## gas-phase reaction AuMe(CNMe) → AuMe + CNMe, CNMe: methyl isocyanide
PBE0-D3(BJ) results
Au-C bond length to the leaving ligand in the reactant: 1.957 Å
overall Wiberg-Mayer bond order between the leaving ligand and the rest of the complex: 0.61
reciprocal of the compliance constant of the bond that breaks: 236 N/m
QTAIM charge of the leaving ligand in the reactant: 0.12 e
unrelaxed electronic dissociation energy: 186 kJ mol⁻¹

## the gas-phase reaction AuMe3(C2Me2) → AuMe3 + butyne, C2Me2: 2-butyne, butyne: 2-butyne
PBE0-D3(BJ) results
Au-C bond length to the leaving ligand in the reactant: 2.374 Å
overall Wiberg-Mayer bond order between the leaving ligand and the rest of the complex: 0.29
QTAIM charge of the leaving ligand in the reactant: 0.18 e
unrelaxed electronic dissociation energy: 108 kJ mol⁻¹

## the gas-phase reaction AuMe3(CNMe) → AuMe3 + CNMe, CNMe: methyl isocyanide
PBE0-D3(BJ) results
Au-C bond length to the leaving ligand in the reactant: 1.998 Å
overall Wiberg-Mayer bond order between the leaving ligand and the rest of the complex: 0.46
reciprocal of the compliance constant of the bond that breaks: 197 N/m
QTAIM charge of the leaving ligand in the reactant: 0.16 e
unrelaxed electronic dissociation energy: 166 kJ mol⁻¹